Computed values

* hydroxylated α-Al2O3(0001), with 15.3 bridging OH per nm², reaction O-H* + SiMe3(NMe2) → O-SiMe3* + HNMe2 (first ligand exchange), 1.37 nm² cell: RPBE//r2SCAN+rVV10 (remark: not checked against measurements; includes a rearrangement after desorption; the by-product is still bonded) desorption energy of the gaseous product -2.70 eV
* amorphous SiO2 with 4.1 OH per nm², etch step (*O)SiF3 + CF4(g) → *OCF3 + SiF4(g) (CF4 breaking the last Si-O back bond; once the site has reacted with 2 HF), at the Si that starts bonded to F at 1.56, F at 1.57, F at 1.57 and O at 1.60 Å, whose 1.60 Å bond breaks, 1.45 nm² cell: HSE06-D3(BJ)//r2SCAN+rVV10 with a ωB97M-V cluster correction (remark: not checked against measurements; a better way to the gas may need less; one patch of a glass that a learned potential made; one site of one small amorphous model; the surface is metastable, as it has a lower form) desorption energy of the gaseous product 0.27 eV
* β-phase Si3N4(0001) with surface group densities of 6.0 nm⁻² (NH2) and 6.0 nm⁻² (NH), reaction N-H* + SiH(NMe2)3 → N-Si(NMe2)3* + H2 (first ligand exchange), 1.50 nm² surface cell: ωB97M-V//r2SCAN+rVV10 (remark: not checked against measurements; includes a rearrangement after desorption) desorption energy of the gaseous product -0.51 eV
* Ge(001)-(2×1):H, reaction H* + H* → H2(g) (recombinative desorption; both atoms leave one Ge atom) with both atoms from the first of two neighbouring top atoms that aren't dimerised (GeH-H and GeH-H), 2.56 nm² surface cell: rev-vdW-DF2//r2SCAN+rVV10 (remark: not checked against measurements; includes a rearrangement after desorption) desorption energy of the gaseous product -0.16 eV
* adsorbate-free Si(100)-p(2×2), buckled dimers, etch step (*Si)2(*SiF)SiF → the surface without it + SiF2(g) (SiF2 leaving, with its neighbour's F; once the site has reacted with 1 F2), 1.18 nm² surface cell: RPBE//r2SCAN+rVV10 (remark: r2SCAN+rVV10 missed its lab check on desorption; for the first to leave a perfect terrace; its electronic state is in doubt; other bonds change too) desorption energy of the gaseous product 0.95 eV
* pristine GaN(10-10), etch step *NH2 + *NH → *N + NH3(g) (NH3 forming from NH2 and a neighbouring NH; once the site has reacted with 3 HF), 0.99 nm² surface cell: RPBE//r2SCAN+rVV10 (remark: not checked against measurements; a better way to the gas may need less) desorption energy of the gaseous product 0.92 eV
* Cl-covered Si(001)-2×1, reaction P(SiH3)3(g) + Cl* → P(SiH3)2* + SiH3Cl(g) (exchange with a surface group; the two bonds swap partners) at a surface Ge atom next to Ge, 2.36 nm² cell: RPBE//r2SCAN+rVV10 (remark: not checked against measurements; includes a rearrangement after desorption) desorption energy of the gaseous product -1.58 eV
* Mo(110) with 3.6 I per nm² on its terrace, etch step *MoI2 + *I → MoI3(g) (the Mo is an adatom, and takes I from the terrace), 1.12 nm² cell: rev-vdW-DF2//r2SCAN+rVV10 (remark: not checked against measurements; the open-shell product is less sure) desorption energy of the gaseous product 6.74 eV